Simulation summary

* K₃CuO₂ (I4/mmm): r2SCAN+rVV10 mean atomic volume 20.7 Å³/atom
* cubic perovskite KPaO₃: r2SCAN+rVV10 mean atomic volume 16.4 Å³/atom
* TlBiF8 (P21): HSE06 calculated minimum direct band gap 3.32 eV
* LaPdBi₂ (P4/nmm): r2SCAN mean atomic volume 27.6 Å³/atom